* Ga$_4$Cu$_2$Hf$_3$ in C2/m: r2SCAN electrons per atom (filled shells, Ga 4p) 2.5, band centre from the Fermi level (filled shells, Ga 4p) -3.33 eV
* C$_{13}$H$_7$F$_4$N in Pc: r2SCAN+rVV10 electrons per atom (filled shells, C 2p) 2.6, band centre from the valence band top (filled shells, C 2p) -5.29 eV, electrons per atom (filled shells, H 1s) 0.7, band centre from the valence band top (filled shells, H 1s) -6.11 eV, electrons per atom (filled shells, N 2p) 3.5, band centre from the valence band top (filled shells, N 2p) -3.48 eV
* Na2EuF6 in Amm2: r2SCAN electrons per atom (filled shells, Eu 5d) 1.0, band centre from the valence band top (filled shells, Eu 5d) -2.45 eV, electrons per atom (filled shells, Eu 4f) 5.9, band centre from the valence band top (filled shells, Eu 4f) -1.57 eV, electrons per atom (filled shells, F 2p) 5.5, band centre from the valence band top (filled shells, F 2p) -1.36 eV
* Sc5MgPt4 in P4/mmm: r2SCAN electrons per atom (filled shells, Sc 3d) 1.9, band centre from the Fermi level (filled shells, Sc 3d) -2.64 eV, electrons per atom (filled shells, Pt 5d) 9.0, band centre from the Fermi level (filled shells, Pt 5d) -3.90 eV
* MnFe6B2 in Immm: r2SCAN electrons per atom (filled shells, Mn 3d) 5.9, band centre from the Fermi level (filled shells, Mn 3d) -1.97 eV, electrons per atom (filled shells, Fe 3d) 6.7, band centre from the Fermi level (filled shells, Fe 3d) -2.77 eV, electrons per atom (filled shells, B 2p) 2.9, band centre from the Fermi level (filled shells, B 2p) -4.73 eV
* Ce2CoGe in P21/m: r2SCAN electrons per atom (filled shells, Ge 4s) 1.3, band centre from the Fermi level (filled shells, Ge 4s) -8.60 eV, electrons per atom (filled shells, Ge 4p) 2.9, band centre from the Fermi level (filled shells, Ge 4p) -2.46 eV
* Ac$_2$LiCsSe$_4$ in Cmcm: r2SCAN+rVV10 electrons per atom (filled shells, Cs 5p) 6.0, band centre from the valence band top (filled shells, Cs 5p) -7.35 eV, electrons per atom (filled shells, Ac 6d) 1.8, electrons per atom (filled shells, Ac 5f) 0.5, band centre from the valence band top (filled shells, Ac 5f) -1.86 eV, electrons per atom (filled shells, Se 4p) 4.8
* Au$_2$PtBa$_4$ in C2/m: r2SCAN electrons per atom (filled shells, Ba 5p) 6.0, band centre from the Fermi level (filled shells, Ba 5p) -14.24 eV, electrons per atom (filled shells, Pt 5d) 9.5, band centre from the Fermi level (filled shells, Pt 5d) -2.75 eV, electrons per atom (filled shells, Au 5d) 9.9, band centre from the Fermi level (filled shells, Au 5d) -4.69 eV
* Al$_3$NiCa$_3$Ge$_2$ in P$\bar{6}$2m: r2SCAN electrons per atom (filled shells, Ni 3d) 8.9, band centre from the Fermi level (filled shells, Ni 3d) -1.53 eV, electrons per atom (filled shells, Al 3p) 2.5, band centre from the Fermi level (filled shells, Al 3p) -2.73 eV, electrons per atom (filled shells, Ge 4s) 1.5, band centre from the Fermi level (filled shells, Ge 4s) -8.15 eV
* WCrLa$_3$O$_6$S$_3$ in P6$_3$/m: r2SCAN electrons per atom (filled shells, W 5d) 3.0, band centre from the valence band top (filled shells, W 5d) -5.59 eV, electrons per atom (filled shells, O 2p) 4.8, band centre from the valence band top (filled shells, O 2p) -3.49 eV, electrons per atom (filled shells, S 3p) 4.6, band centre from the valence band top (filled shells, S 3p) -2.36 eV
* alpha-GaO(OH) in Pnma: r2SCAN electrons per atom (filled shells, H 1s) 0.3, band centre from the valence band top (filled shells, H 1s) -5.81 eV
* Cd2(PO4)(OH) in P-1: r2SCAN electrons per atom (filled shells, O 2p) 5.2, band centre from the valence band top (filled shells, O 2p) -2.79 eV